Computed values

HfSi2C3 [No. 186] by DFT-PBEsol (remark: doubtful: it includes the strain energy of another functional's geometry) -> heat of formation -0.04 eV per atom
Co3Pd3In2Bi2 [Pmm2] by DFT-r2SCAN -> net magnetic moment μ 0.31 μB/atom
TiNiGe2 [No. 31], -2.25% (001) biaxial strain by DFT (LDA) -> mean density of states in a window of roughly ±0.2 eV centred on EF 0.384 states/eV per atom, strain energy 12.06 meV per atom, mean in-plane stress (negative in compression) -6.616 GPa
Ba2ScFeO5 [No. 74] by PBE+U -> a 5.960 angstrom, b lattice parameter 15.70 angstrom, lattice parameter c 6.076 angstrom